Computed values

alpha-Al₂O₃, Y_Al-Y_Al associate, charge +1, spin 1/2, about C1 symmetry, nucleus: O with 3 Al at 1.88 to 2.01 Å and 1 Y at 2.51 Å, with the most spin; r²SCAN on HSE06 geometries (remark: in a test radical the isotropic part was over 25% off the all-electron value); isotropic ¹⁷O hyperfine coupling a: -73.0 MHz; axial ¹⁷O hyperfine coupling b (A∥ = a + 2b): -83.6 MHz
amorphous oxide of Ga and Zn in the atomic ratio 5:1, Ga atom (bonded to 4 O; 3.84 Å from the defect) at interstitial H (charge -1; as H on metal; nearest metals Ga at 1.6 Å, Ga at 2.3 Å, Ga at 2.8 Å, Ga at 2.9 Å and Zn at 3.0 Å); HSE06 on r²SCAN geometries (remark: such values missed their lab check; a learned potential made the glass; usually not the lowest form at this charge); quadrupole coupling C_Q of ⁷¹Ga: 16.4 MHz
O vacancy decorated with 2 H atoms near the amorphous ZrO₂/amorphous SiO₂ interface, 0.3 Å into the amorphous ZrO2 from interface 1; r2SCAN meta-GGA (remark: one site in one model; a lower structure may be missing; the passivant doesn't stay bonded at the defect; a nearby site is lower; a lower state of another sort isn't counted; an unsure charge correction; not checked against measurements); binding energy (positive if bound) relative to 2 free H atoms (Fermi level at the VBM of amorphous ZrO2): 8.95 eV
Si2N2O (Cmc21), N on O's site next to N on O's site, charge -1, spin 1/2, about Cs symmetry, nucleus: N with 2 Si at 1.70 Å, part of the defect and with the most spin; DD-PBE0 on HSE06 geometries (remark: this charge is never the stable one); isotropic ¹⁴N hyperfine coupling a: 27.1 MHz; axial ¹⁴N hyperfine coupling b (A∥ = a + 2b): 38.7 MHz; quadrupole coupling eQVzz/h of ¹⁴N: 5.56 MHz; net spin on the atom (in its Voronoi cell): 0.843 electrons
α-cristobalite SiO₂(101) with a single-silanol density of 4.9 nm⁻², gain peak (mostly the umbrella of CH3 bonded to Si) in the infrared difference spectrum (after less before, reacting groups only, field normal to the surface, 20 cm-1 line width) of the step O-H* + SiMe3(OEt) → O-SiMe2(OEt)* + CH4, 1.6 nm² cell; r²SCAN+rVV10 (remark: such values missed their lab check in r2SCAN+rVV10; the product may have lower forms); harmonic wavenumber: 1280 cm-1
hexagonal TaSi₂ (P6₂22, #180), free-standing [0001] nanowire (d = 0.47 nm), 8 atoms per repeat, as Ta3Si5; r2SCAN meta-GGA; share of the bulk's bonds lost in the ideal cut (bonds of up to 3.13 Å): 57 %; share of undercoordinated atoms in the ideal cut: 100 %
a single Sb adatom at a close-packed step of Ag(100); r²SCAN+rVV10; energy at the step's foot relative to the terrace: -0.203 eV
MoOCl₃* + Al* → MoOCl₂* + AlCl* over Mo(110) at an Al precoverage of 14.3 per nm², 1.12 nm² cell; harmonic transition-state theory on r²SCAN+rVV10//rev-vdW-DF2 (remark: the same calculation in rev-vdW-DF2 missed its lab check on clean surfaces' barriers; it may split as it lands; may be too fast, as any rise to the separated fragments isn't counted); log10 of the forward rate constant in s⁻¹ (200 °C, per site at unit coverages): 4.9; log10 of the forward rate constant in s⁻¹ (300 °C, per site at unit coverages): 6.4; log10 of the forward rate constant in s⁻¹ (400 °C, per site at unit coverages): 7.4
GaAlAs₂ (P-4m2) with a substitutional Mg concentration of 3.4×10²⁰/cm³ (3.12% of Ga lattice sites), ordered alloy, periodic array of neutral dopants, at the undoped r2SCAN lattice, no spin-orbit coupling; LAK on r²SCAN geometries (remark: not checked against measurements); energy of the conduction valley at Γ relative to the band edge (undoped host): 0.144 eV; change on doping in the energy of the conduction valley at Γ relative to the band edge: -0.002 eV; energy of the conduction valley at 0.94 of the way from Γ to M relative to the band edge (undoped host): 0.248 eV; change on doping in the energy of the conduction valley at 0.94 of the way from Γ to M relative to the band edge: -0.013 eV
surface-fluorinated rutile TiO₂(110) with F coverages of 5.2 nm⁻² (terminal) and 5.2 nm⁻² (bridging), etch step *TiF + *O + HF(g) + H2O(g) → *TiF-F + *O-H + H2O(g) (HF splitting its H-F bond over TiF and O, with H2O as the proton's relay), 1.15 nm² cell; r²SCAN+rVV10 (remark: not checked against measurements; sensitive to the slab's thickness; the surface is metastable, as it has a lower form); co-adsorption energy of both molecules before reaction (negative if bound): -0.88 eV; reaction energy (from the separated reactants to the separated products): 0.63 eV
manganese incorporated on nickel sites at the Σ9 symmetric tilt GB (plane (221), rotation axis [11̄0]) in CsCl-type NiAl, 1.35 solute atoms per nm²; r²SCAN + Landauer transport (remark: this method missed its lab check on pure metals' clean boundaries; a lower structure may exist; what a magnetic solute adds depends strongly on the functional; may not be converged); specific resistance added to the clean boundary's: -0.020 fΩ m²; specific resistance: 1.09 fΩ m²; mean electron reflection probability: 53.7 %; Landauer conductance per area: 0.4909 ×10¹⁵ S/m²
an In dangling bond (backed by two P and one O) with added H near the interface of HfO2 on In-terminated InP(001), 1.0 Å into the InP from interface 2, the lower cation-terminated (001) face of InP against HfO2; HSE06 hybrid DFT (remark: one site in one model; a lower structure may be missing; not checked against measurements); binding energy (positive if bound) relative to a free H atom (Fermi level at mid-gap of InP): 1.18 eV; binding energy (positive if bound) relative to a free H atom (Fermi level at the CBM of InP): 1.84 eV